PBEsol predicts that Co3FeTi4 (I4/mmm, tetragonal) (I4/mmm order with 50% unlike pairs) has a mass density of 6.997 g cm⁻³, an average nearest-neighbor distance of 2.532 angstrom, an a-axis length of 4.146 angstrom and a c-axis lattice parameter of 23.42 angstrom.
PBEsol predicts that Ge2STe (R3m, rhombohedral) (+1.5% biaxial strain in the (0001) plane) has a strain energy Es of 3.291 meV atom⁻¹ and a direction-averaged in-plane stress σip (positive for tension) of 1.638 GPa.
LDA gives Ni2Mg (Pnma, orthorhombic) (on the lattice of MgPd2) a density of states within about 0.4 eV of the Fermi energy of 1.615 states/eV per atom and a highest spin magnetic moment among all atomic sites of 0.000 μB.
r²SCAN gives PtZn2Si (P63/mmc) a mass density of 9.752 g cm⁻³, an average nearest-neighbor distance of 2.518 angstrom, an a-axis length of 4.166 angstrom, a c-axis lattice parameter of 8.020 angstrom and a ⟨d⟩ from the Si site to its 3 NNs of 2.405 angstrom.